DFT results

a collision-limit estimate on PBE0-D3(BJ) gives the gas-phase reaction [WBr5]2 → 2 WBr5 (remark: not checked against measurements; a ground state's spin is unsure; spin-orbit coupling is treated only roughly) an upper bound on log10(k∞/s⁻¹) at 200 °C of 12.7.